DFT results

[ωB97X-D3(BJ)] activated complex in the gas-phase protolytic reaction between Sn(CH3O)2Cl2 and CH3OH that yields Sn(CH3O)3Cl and HCl, singlet path: breaking Sn–Cl bond length = 2.98 Å, breaking-bond Sn-Cl MBO = 0.32, breaking H–O bond length = 1.36 Å, breaking-bond H-O MBO = 0.24, length of the developing tin–oxygen bond = 1.99 Å, BO_Mayer(Sn–O) of the forming bond = 0.71